DFT results

At the B3LYP-D4/C-PCM with no outer waters level, the Ge(C6H4O2)2(OH)2²⁻ ion in water solution (octahedral, singlet, ligand bound by 4 phenolic O; ligand, in any protonation state: catecholate) shows a shortest bond length from Ge to the ligand's phenolic O of 1.931 Å, a longest bond length from Ge to the ligand's phenolic O of 1.965 Å and a Ge–O(hydroxide) bond distance of 1.866 angstrom.